1. PdSnSb2 [R3m]: GGA-PBE density of states N(E) averaged over approximately EF ± 0.2 eV 0.401 states/eV per atom, average band velocity magnitude at EF 7.091 10⁵ m/s
2. Ca2LaCP [P4mm, tetragonal], at 2 GPa: DFT-LDA density of states N(E) averaged over approximately EF ± 0.2 eV 0.109 states/eV per atom
3. Fe2PtNi [Pmmm, orthorhombic], +1.6% biaxial strain in the (010) plane: WC density of states N(E) averaged over approximately EF ± 0.2 eV 0.648 states/eV per atom, average band velocity magnitude at EF 3.879 10⁵ m/s, electron spin polarization in an energy window around EF -46.36 %, largest atomic spin magnetic moment 2.681 Bohr magnetons
4. Mo2FeB2 [P4/mbm], +2% uniaxial strain along [100], other dimensions held: GGA-PBE density of states N(E) averaged over approximately EF ± 0.2 eV 0.543 states/eV per atom, electron spin polarization in an energy window around EF -24.88 %, largest atomic spin magnetic moment 1.735 Bohr magnetons
5. PtAgCuAl [F-43m, cubic]: GGA-PBE density of states N(E) averaged over approximately EF ± 0.2 eV 0.322 states/eV per atom, average band velocity magnitude at EF 10.59 10⁵ m/s
6. PdCuSn8 [C222]: r²SCAN density of states N(E) averaged over approximately EF ± 0.2 eV 0.368 states/eV per atom
7. PbRuO3Se [Amm2, orthorhombic]: GGA-PBEsol density of states N(E) averaged over approximately EF ± 0.2 eV 0.648 states/eV per atom, electron spin polarization in an energy window around EF 13.28 %, largest atomic spin magnetic moment 0.732 Bohr magnetons
8. B2 AuMg [Pm-3m, cubic]: GGA-PBEsol density of states N(E) averaged over approximately EF ± 0.2 eV 0.282 states/eV per atom, average band velocity magnitude at EF 13.43 10⁵ m/s
9. TiWO4 [I-4m2, tetragonal], -0.75% biaxial strain in the (001) plane: r²SCAN density of states N(E) averaged over approximately EF ± 0.2 eV 0.284 states/eV per atom, ΔE vs. the undeformed cell 2.886 meV atom⁻¹, direction-averaged in-plane stress σip (positive for tension) -5.847 GPa
10. α-Ti [P63/mmc, hexagonal]: GGA-PBEsol density of states N(E) averaged over approximately EF ± 0.2 eV 1.061 states/eV per atom, average band velocity magnitude at EF 2.594 10⁵ m/s, G_VRH 44.64 GPa, VRH-averaged elastic modulus E 119.0 GPa, elastic modulus C11 178.3 GPa, elastic modulus C12 93.01 GPa [measured: shear modulus = 45 GPa (298 K, annealed), Young's modulus = 116 GPa (hcp), C11 = 162.4 GPa (α, hexagonal close-packed, single crystal, 298 K, adiabatic), C12 = 90 GPa (single crystal)]
11. CrMoN2 [P-3m1, trigonal]: WC (remark: doubtful) density of states N(E) averaged over approximately EF ± 0.2 eV 0.677 states/eV per atom, average band velocity magnitude at EF 4.390 10⁵ m/s
12. Eu2OTe [R-3m, rhombohedral], +1.6% uniaxial strain along [11-20]: GGA-PBE (remark: doubtful) density of states N(E) averaged over approximately EF ± 0.2 eV 0.570 states/eV per atom, electron spin polarization in an energy window around EF 95.15 %
13. WVS4 [P-6m2, hexagonal]: GGA-PBEsol density of states N(E) averaged over approximately EF ± 0.2 eV 0.347 states/eV per atom, electron spin polarization in an energy window around EF -30.86 %, largest atomic spin magnetic moment 0.738 Bohr magnetons
14. Mn4FeNiB4 [C2/m]: GGA-PBE density of states N(E) averaged over approximately EF ± 0.2 eV 0.863 states/eV per atom, electron spin polarization in an energy window around EF 14.07 %, largest atomic spin magnetic moment 1.769 Bohr magnetons
15. VWC2 [Pmm2]: r²SCAN density of states N(E) averaged over approximately EF ± 0.2 eV 0.728 states/eV per atom, average band velocity magnitude at EF 2.995 10⁵ m/s
16. Pb2Ru2O5 [P4/mmm]: PW91 density of states N(E) averaged over approximately EF ± 0.2 eV 0.702 states/eV per atom
17. MoReS4, sheet, +1.5% biaxial strain in its plane: LDA (VWN) density of states N(E) averaged over approximately EF ± 0.2 eV 0.591 states/eV per atom
18. SbBN2 [Cmm2, orthorhombic]: rev-vdW-DF2 density of states N(E) averaged over approximately EF ± 0.2 eV 0.373 states/eV per atom, average band velocity magnitude at EF 4.422 10⁵ m/s
19. LuRu3B2 [P6/mmm, hexagonal], -1.5% biaxial strain in the (0001) plane: r²SCAN density of states N(E) averaged over approximately EF ± 0.2 eV 0.585 states/eV per atom, ΔE vs. the undeformed cell 9.464 meV atom⁻¹, direction-averaged in-plane stress σip (positive for tension) -7.800 GPa
20. Ti2HfCN2 [I4/mmm], -4.5% uniaxial strain along [001]: GGA-PBE density of states N(E) averaged over approximately EF ± 0.2 eV 0.347 states/eV per atom
21. Ti3PtSi4 [Pm, monoclinic], +0.8% biaxial strain in the (001) plane: GGA-PBEsol density of states N(E) averaged over approximately EF ± 0.2 eV 0.652 states/eV per atom, ΔE vs. the undeformed cell 0.991 meV atom⁻¹, direction-averaged in-plane stress σip (positive for tension) 1.475 GPa
22. YGa2 [P6/mmm, hexagonal]: DFT-LDA density of states N(E) averaged over approximately EF ± 0.2 eV 0.415 states/eV per atom, average band velocity magnitude at EF 6.323 10⁵ m/s
23. ZrMoP2 [Imm2, orthorhombic]: GGA-PBEsol density of states N(E) averaged over approximately EF ± 0.2 eV 0.283 states/eV per atom, average band velocity magnitude at EF 2.676 10⁵ m/s
24. AuAgSe [Pmmm, orthorhombic], at 15 GPa: PBEsol+D3(BJ) density of states N(E) averaged over approximately EF ± 0.2 eV 0.270 states/eV per atom